First-principles data

vdW-DF-cx gives Bi substituting for Ca in rock-salt CaSe in Fm-3m (1 in 16) (remark: doubtful: it includes the strain energy of another functional's geometry) a substitution energy of 5.13 eV.
AM05 predicts that a 2D form of I1 Lu1 P1 Tl1 (remark: doubtful) has a CBM depth below vacuum of 3.12 eV.
PBEsol predicts that a B_{Ge} center (site 4 of 7) in ordered Sn₀.₁Ge₀.₇Si₀.₂ in Cm (site fraction 1/21) has a substitution energy of 0.88 eV.
PBE predicts that a neutral O interstitial in ScBAs2 in Cm (36-atom cell) has a maximum host-atom displacement of 0.698 Å.
PBE predicts that a neutral Au-on-K antisite in KAuF4 in I4/mcm (24-atom cell, from the pure elements) has a ΔEf of 6.03 eV.
WC predicts that a V_{Ta}× center in M'-YTaO₄ in P2/c (simulation box of 24 atoms) (remark: doubtful) has a net μ_spin per cell of 5 μB.
PBEsol predicts that Al3 As1 Ga1 In2 Sb5 in Cm (remark: doubtful: the gap is so narrow that the bands may be inverted) has an electron effective mass m* of 0.03 m_e.
PBEsol predicts that Al1 In1 K1 Na1 in I-4m2 has a cell volume per atom of 25.5 Å³ per atom.
PBEsol predicts that the (11-20) In5 N2 P3 surface in R3m (thickness t = 7.8 Å) has a CBM depth below vacuum of 4.54 eV.
PBEsol gives Se substituting for P in In3AlP4 in P-42m (under -2.4% of biaxial strain in the (001) plane, 6.25% Se) a cell length a of 5.655 Å, a c of 5.963 Å, an average of the 4 shortest interatomic distances from the doping site of 2.650 Å and a ΔV_atom/V_atom of 1.134 %.
AM05 gives Pb substituting for Sb in IrSb3 in Im-3 (1 in 24) (remark: doubtful) a net μ_spin per cell of 0.001 μB and a maximum site-projected spin moment of 0.000 μB.
PBEsol predicts that Cd3 Nb2 P1 Sb3 in R3m has an E_f of 0.18 eV per atom.